First-principles data

HSE run on Ba2RaPo3O9 in P-3m1, trigonal finished: calculated band-gap energy = 0.0 eV
HSE run on HgCsCl3 in P4/mbm, tetragonal finished: calculated band-gap energy = 2.1 eV
DD-r²SCANH with spin-orbit coupling run on Tl5Se2I in I4/mcm, tetragonal finished: calculated band-gap energy = 1.1 eV
HSE run on cubic sodium perchlorate in F-43m, cubic finished: calculated band-gap energy = 6.3 eV
HSE run on In2Ca2S5 in P-3m1, trigonal finished: calculated band-gap energy = 1.7 eV
HSE run on AlSiCN in P3m1, trigonal finished: calculated band-gap energy = 4.1 eV
HSE run on Cr2TiO5 in C2/c finished: calculated band-gap energy = 3.2 eV
HSE run on FeMgCsTe3 in Cmcm, orthorhombic finished: calculated band-gap energy = 1.4 eV
HSE run on NaBiNi2O6 in P312 finished: calculated band-gap energy = 2.4 eV
HSE run on CdMgTe2 in I-42d, tetragonal finished: calculated band-gap energy = 2.5 eV
r²SCAN+U run on Mn4La2Ba2O11 in Cmmm, orthorhombic finished: calculated band-gap energy = 0.3 eV
r²SCAN run on Sr2H3(NH2) in Imm2 finished: calculated band-gap energy = 3.7 eV